Task: estimate the B3LYP-D4/C-PCM with no outer waters result for Ti(C₃H₂O₄)₂(OH)(H₂O)⁻ (aq) (octahedral, singlet, ligand bound by 4 carboxyl O; ligand, in any protonation state: malonate).
Answer: O-H bond distance (most positive H) 0.971 angstrom, zero-point vibrational energy (ZPVE) 385.3 kJ/mol and Ti coordination number 6

Task: estimate the B3LYP-D4/C-PCM with no outer waters result for the [Hf(C₆H₅O)(OH)(H₂O)₆]2+ cation in aqueous media (dodecahedral, singlet, ligand bound by 1 phenolic O; ligand, in any protonation state: phenolate).
Answer: O-H bond distance (most positive H) 0.971 angstrom, zero-point vibrational energy (ZPVE) 673.7 kJ/mol and Hf coordination number 8

Task: estimate the B3LYP-D4/C-PCM with no outer waters result for aqueous [Pb(C2H5O7P2)(H2O)3]⁻ (roughly square pyramidal, singlet, ligand bound by 2 phosphoryl O, protonated at alcohol O and phosphoryl O; ligand, in any protonation state: 1-hydroxyethane-1,1-diphosphonate).
Answer: O-H bond distance (most positive H) 0.970 angstrom, zero-point vibrational energy (ZPVE) 445.5 kJ/mol and Pb coordination number 5

Q: What does B3LYP-D4/C-PCM with no outer waters give for the [Hg(C₃H₄N₂)₂(H₂O)₂]2+ cation in aqueous media (roughly seesaw, singlet, ligand bound by 2 ring N, protonated at ring N ×2; ligand, in any protonation state: imidazole)?
A: The O-H bond distance (most positive H) is 0.970 angstrom, the zero-point vibrational energy (ZPVE) is 510.0 kJ/mol and the Hg coordination number is 4.

Task: estimate the B3LYP-D4/C-PCM with no outer waters result for the triply charged cation [Fe(C₆H₅N₃)₂(H₂O)₄]³⁺ in water (octahedral, sextet, ligand bound by 2 ring N, protonated at ring N ×2; ligand, in any protonation state: benzotriazole).
Answer: O-H bond distance (most positive H) 0.974 angstrom, zero-point vibrational energy (ZPVE) 830.6 kJ/mol and Fe coordination number 6